First-principles data

| crystal | space group | system | functional | remark | result |
|---|---|---|---|---|---|
| CuMoO4-III | P-1 | (101) surface, ending in O over O, from the bulk band edges | hybrid DFT (HSE06) | - | valence band maximum below the vacuum level 9.11 eV |
| ZrNBr | R-3m | Br vacancy, in the growth that favours it most | r2SCAN+rVV10 with HSE06 band edges | - | formation energy in the +1 charge state with the Fermi level at the valence band maximum -0.75 eV; formation energy in the 0 charge state with the Fermi level at the valence band maximum 1.52 eV |
| monoclinic HfZrO$_4$ | Pc, no. 7 | Mg$_{\mathrm{Hf}}$–Al$_{\mathrm{Hf}}$, chemically ordered alloy | hybrid DFT (HSE06) | the host may rearrange around Al_Hf–Mg_Hf(+1); a lower state of Al_Hf–Mg_Hf(+1) may be missing; the host may rearrange around Mg_Hf(+1); a lower state of Mg_Hf(+1) may be missing | E$_{bind}$ for (Al$_{\mathrm{Hf}}$-Mg$_{\mathrm{Hf}}$)[+] formed from Al$_{\mathrm{Hf}}$[0] + Mg$_{\mathrm{Hf}}$[+] (energy released on pairing) 1.47 eV |
| Sr4SnO6 | R-3c | (11-20) surface, ending in 2 Sr over 2 O | DFT (r2SCAN) | - | surface energy 0.87 J/m2 |
| olivine-type Ca$_2$SiSe$_4$ | - | P$_{\mathrm{Si}}$ | r2SCAN+rVV10 with HSE06 band edges | - | zero-phonon line for hole capture in charge state 0 1.96 eV; relaxation energy for hole capture in charge state 0 0.59 eV; mean phonon energy ħω for hole capture at q = 0 24 meV; lower bound on the Huang–Rhys factor S for hole capture in charge state 0 24.4; classical NMP hole-capture barrier (initial charge state 0) 0.80 eV; emission peak energy for radiative hole capture in charge state 0 1.37 eV |
| Sc0.25Zr0.75Al3 | Pm-3m | random alloy | DFT (r2SCAN) | - | formation energy from the elements -0.50 eV/atom |
| β-Ga$_2$O$_3$ | - | Zn$_{\mathrm{Ga}}$–Ca$_{\mathrm{Ga}}$ | hybrid DFT (HSE06) | the host may rearrange around Ca_Ga–Zn_Ga(+1) | E$_{bind}$ for Fermi level at the host's own trapped hole's level (energy released on pairing) 0.03 eV |
| rhombohedral Bi$_2$GeTe$_4$ | R$\bar{3}$m, no. 166 | V$_{\mathrm{Te}}$, 6c site (0, 0, 0.13), most favorable growth conditions for this defect | r2SCAN+rVV10 with HSE06 band edges | further charges may be stable | formation energy in the +2 charge state with the Fermi level at the valence band maximum 0.49 eV; formation energy in the +1 charge state with the Fermi level at the valence band maximum 1.21 eV; formation energy in the 0 charge state with the Fermi level at the valence band maximum 1.60 eV; formation energy in the -1 charge state with the Fermi level at the valence band maximum 2.35 eV; formation energy in the -2 charge state with the Fermi level at the valence band maximum 2.67 eV |
| YVO4 | I41/amd | interstitial V | hybrid DFT (HSE06) | further charges may be stable | no-phonon line energy for electron trapping by the defect in charge state +3 2.38 eV; E$_{rel}$ (e⁻ capture at q = +3) 0.71 eV; mean phonon energy E$_{ph}$ for capture of an electron by the +3 charge state 74 meV; S (Huang–Rhys, lower bound) for e⁻ capture at q = +3 9.6; classical energy barrier to non-radiative electron capture by the defect in charge state +3 0.99 eV; PL peak position for radiative electron capture by the +3 charge state 1.67 eV |
| polar orthorhombic HfO$_2$ | Pca2$_1$, no. 29 | In$_{\mathrm{Hf}}$ | r2SCAN with HSE06 band edges | further charges may be stable | free-to-bound emission linewidth at 300 K (electron capture in charge state 0) 0.64 eV |
| triclinic NbSe$_2$ICl | P$\bar{1}$, no. 2 | - | r2SCAN+rVV10 | - | formation energy from the elements -0.92 eV/atom |
| tetragonal SrAgSF | P4/nmm, no. 129 | V$_{\mathrm{S}}$, growth conditions giving the lowest defect formation energy | r2SCAN with HSE06 band edges | further charges may be stable; The perfect crystal gains by a distortion that a defect or a carrier set off in another calculation, so it is probably unstable at 0 K, and these numbers are for the undistorted form | formation energy in the +2 charge state with the Fermi level at the valence band maximum -0.05 eV; formation energy in the +1 charge state with the Fermi level at the valence band maximum 0.87 eV; formation energy in the 0 charge state with the Fermi level at the valence band maximum 1.79 eV |